Simulation summary

With PET-OMat-S (machine-learned potential), we obtain for Ni₆WZn (space group P4/mmm) (biaxial ε_∥ = -1%, (001) plane) (remark: without LO-TO splitting) a highest Γ-point phonon frequency of 278 cm-1.
Calculations on Ag₇Ir (space group Fm-3m) ((001) in-plane biaxial strain of +3%, no out-of-plane cell relaxation) with HSE06 hybrid DFT yield a lowest ω_opt(Γ) (< 0 if imaginary) of 58.89 cm-1.
Calculations on CdLiNaO₄Ti (space group I-4) with r2SCAN meta-GGA yield a density of 3.962 g cm⁻³, an avg. NN distance r_NN of 1.951 Å, a lattice constant a of 5.009 Å, a length of lattice vector c of 8.494 Å, an average distance d_avg from Na to the 4 nearest atoms of 2.297 Å and an average distance d_avg from Li to the 4 nearest atoms of 2.002 Å.
Calculations on NaLi2AsBr6 (space group R-3) with DFT (PBEsol) (remark: without LO-TO splitting) yield a highest Γ-point phonon frequency of 297 cm-1.
Calculations on Ta8MnMo (space group P-1) (at 2.5 GPa) with HSE06 hybrid DFT yield a calculated band-gap energy of 0.00 eV.
With BEEF-vdW, we obtain for ordered MoTe₀.₂₅S₀.₂₅Se₁.₅ (space group Cm) (remark: doubtful) a reciprocal of the direction-averaged inverse hole effective mass of 1.259 mₑ.
With HSEsol, we obtain for IrPtRh₂ (space group I-4m2) (remark: without LO-TO splitting) a highest Γ-point phonon frequency of 237 cm-1.
With RPA@r2SCAN, we obtain for lithium strontium orthosilicate (Li₂SrSiO₄) (space group I-42m) a formation enthalpy of -2.94 eV atom⁻¹.